r2SCAN predicts that the complex formed by an Al-on-Si substitution and an O-on-C substitution in 4H-silicon carbide (P6$_{3}$mc) (4H polytype, charge -1, C1 symmetry, local vibrational mode: the only one, mainly a stretch of Si-O, in a phonon gap) (remark: the structure may be metastable in r2SCAN) has a kinetic energy distribution (KED) fraction for the O atom in the defect of 0.30, a kinetic energy fraction of the mode localized on a C atom near the defect of 0.16, a kinetic energy fraction of the mode localized on a Si neighbor at 1.71 Å from the defect O of 0.14, a fraction of the mode's kinetic energy on one Al atom 1.91 Å from the defect O atom of 0.02 and an inclination to the c axis of the motion of the oxygen atom in the defect of 20 deg.

r2SCAN gives interstitial O in beta-Si3N4 (P63/m) (charge +1, C1 symmetry, local vibrational mode: the only one, mainly a stretch of N-O) a kinetic energy distribution (KED) fraction for the O atom in the defect of 0.55, a fraction of the mode's kinetic energy on one N atom 1.32 Å from the defect O atom of 0.40 and an inclination to the c axis of the motion of the oxygen atom in the defect of 71 deg.

r2SCAN gives In on Si's site next to interstitial H in diamond cubic Si (Fd-3m) (charge 0, C1 but nearly Cs symmetry, local vibrational mode: the 2nd highest of 2) (remark: less sure, as it changed much in a smaller cell) a kinetic energy distribution (KED) fraction for the H atom in the defect of 0.83, a kinetic energy fraction of the mode localized on a Si neighbor at 1.49 Å from the defect H of 0.12 and a vibration angle of the defect's H atom from a ⟨110⟩ direction of 25 deg.

r2SCAN predicts that the complex formed by an As-on-Si substitution and H in an interstitial position in α-quartz silicon dioxide (charge 0, C1 symmetry, local vibrational mode: the 3rd highest of 4, in a phonon gap) has a fraction of the mode's kinetic energy on a nearby O atom (larger contribution of 2 such atoms) of 0.26, a kinetic energy distribution (KED) fraction for the H atom in the defect of 0.25, a fraction of the mode's kinetic energy on a nearby Si atom (larger contribution of 2 such atoms) of 0.15, a fraction of the mode's kinetic energy on one O atom 0.97 Å from the defect H atom of 0.12, a squared amplitude of the normalized mass-weighted eigenvector on a nearby Si atom (smaller value of 2 such atoms) of 0.07 and a squared amplitude of the normalized mass-weighted eigenvector on a nearby O atom (smaller value of 2 such atoms) of 0.04.

r2SCAN gives the complex formed by a Be-on-Ga substitution and an O-on-N substitution in GaN (gallium(III) nitride) (charge 0, C3v symmetry, local vibrational mode: the 4th highest of 4, shared by the defect's Be and O, in a phonon gap) a mode KE fraction on one Ga at 1.96 Å from defect O (2nd highest of 3 values) of 0.02, a fraction of the mode's kinetic energy on a Ga atom 1.96 Å from the defect's O atom (3rd largest fraction among 3 such atoms) of 0.02 and an inclination to the c axis of the motion of the beryllium atom in the defect of 0 deg.

r2SCAN gives the complex formed by a Si-on-Hf substitution and a Ti-on-Hf substitution in baddeleyite-type hafnium dioxide (charge 0, C1 symmetry, local vibrational mode: the highest of 2, mainly a stretch of O-Si) a fraction of the mode's kinetic energy on one O atom 1.65 Å from the defect Si atom of 0.73, a kinetic energy distribution (KED) fraction for the Si atom in the defect of 0.16 and a fraction of the mode's kinetic energy on one O atom 1.72 Å from the defect Si atom of 0.05.

r2SCAN predicts that F on O's site next to interstitial H in HfZrO4 (Pc) (polar orthorhombic phase, Hf and Zr in alternate (001) planes, charge 0, at a 3-fold site of O, C1 symmetry, local vibrational mode: the 3rd highest of 3) has a kinetic energy distribution (KED) fraction for the H atom in the defect of 0.89, a fraction of the mode's kinetic energy on one O atom 2.20 Å from the defect H atom of 0.04 and a fraction of the mode's kinetic energy on one O atom 2.26 Å from the defect H atom of 0.03.

r2SCAN gives the complex formed by a P-on-Si substitution and H in an interstitial position in HfSiO$_{4}$ (hafnium orthosilicate) (I4$_{1}$/amd) (charge 0, Cs symmetry, local vibrational mode: the highest of 6, mainly a stretch of P-H) a kinetic energy distribution (KED) fraction for the H atom in the defect of 0.98 and an inclination to the c axis of the motion of the hydrogen atom in the defect of 61 deg.

r2SCAN gives interstitial H next to interstitial H in Si2N2O (Cmc21) (charge 0, Cs symmetry, local vibrational mode: the only one, mainly a stretch of H-H) a fraction of the mode's kinetic energy on one of the two H atoms of the defect of 0.50 and a fraction of the mode's kinetic energy on the other of the two defect H atoms of 0.50.

r2SCAN predicts that the complex formed by H in an interstitial position and O in an interstitial position in zinc blende Si$_{0.5}$Ge$_{0.5}$ (an ordered alloy, charge -1, Cs symmetry, local vibrational mode: the highest of 8, mainly a stretch of Si-H) has a kinetic energy distribution (KED) fraction for the H atom in the defect of 0.98 and a vibration angle of the defect's H atom from a ⟨111⟩ direction of 11 deg.

r2SCAN predicts that the complex formed by a N-on-O substitution and an In vacancy in bixbyite indium sesquioxide (Ia$\bar{3}$) (charge +4, C1 symmetry, local vibrational mode: the 6th highest of 6 found about its light atoms, mostly of atoms other than the defect's N) (remark: further local modes may be missing) has a fraction of the mode's kinetic energy on one O atom 1.24 Å from the defect N atom of 0.34, a fraction of the mode's kinetic energy on one O atom 1.30 Å from the defect N atom of 0.32, a fraction of the mode's kinetic energy on one O atom 1.23 Å from the defect N atom of 0.28 and a kinetic energy distribution (KED) fraction for the N atom in the defect of 0.05.

r2SCAN predicts that the O self-interstitial in β-gallia (charge +1, at a 3-fold site of O, C1 symmetry, local vibrational mode: the only one, mainly a stretch of O-O) has a kinetic energy distribution (KED) fraction for the O atom in the defect of 0.50 and a modal KE fraction (O neighbor, 1.33 Å from defect O) of 0.49.